the reaction SiClI2* → SiClI* + I* on Mo/Si-terminated tetragonal MoSi2(110) / harmonic transition-state theory on rev-vdW-DF2 (remark: this method missed its lab check on barriers; further bonds break past the saddle) / log10 of the backward rate constant in s⁻¹ (300 °C, per site at unit coverages): 10.7
clean Al(111), N atom (bonded to 4 Al of the surface) of reacted NF3 (split into N (on Al) and 3 × F (on Al)), surface concentration Γ = 0.91 nm⁻² / r²SCAN on r²SCAN+rVV10 geometries (remark: other products may be lower) / Bader charge of N (ground state): -2.43 e / Bader charge of N (with the core hole, counting its charge): -1.86 e / adsorbate's gain of Bader electrons with the core hole (which overstates the charge transfer): 0.43
amorphous In-Zn oxide (In:Zn = 1:3), Zn atom (with a share of the trapped electrons; neighbours O at 2.01, 2.02 and 2.04 Å; nearest metal Zn at 2.45 Å; 3.51 Å from the defect) at interstitial H (charge -1; as a hydroxyl; nearest metals Zn at 2.5 Å, Zn at 2.6 Å, Zn at 2.7 Å, Zn at 2.7 Å and Zn at 2.8 Å) / LAK on r²SCAN geometries (remark: such values missed their lab check; a learned potential made the glass; it may ionize in a larger cell; metals trap two of the electrons, and in HSE06 such forms are almost never as stable as charge +1; includes a lasting rearrangement of the glass) / quadrupole coupling C_Q of ⁶⁷Zn: 19.2 MHz / field-gradient asymmetry η: 0.57
Re_6 cluster on the clean TaC(100) surface, unreacted with the surface / DFT (PBEsol) (remark: the same calculation in r2SCAN+rVV10 missed its lab check) / energy of the heaped or upright form less the flat-lying form: 0.36 eV